Simulation summary

With DFT (PBEsol), we obtain for the (100) facet of Ba$_{2}$CrO$_{3}$F [P4/nmm, No. 129] (film 3.9 angstroms in thickness) a maximum local spin moment of 2.283 μ_B.

Calculations on the (100) facet of Hf$_{2}$TiGe$_{2}$ [P4/mbm, No. 127] (film 10.3 angstroms in thickness) with r2SCAN meta-GGA yield a surface energy of 2.38 J/m^2.

With DFT-LDA, we obtain for a Cd-for-Si substitution in B20 RuSi (1-in-16 replacement) (remark: doubtful: it includes the strain energy of another functional's geometry) a ΔE$_{sub}$ of 3.15 eV.

Calculations on BaSrCdAs$_{2}$ [Cmc2$_{1}$, No. 36] with HSE06 hybrid DFT yield a volume of 30.7 Å^3/atom.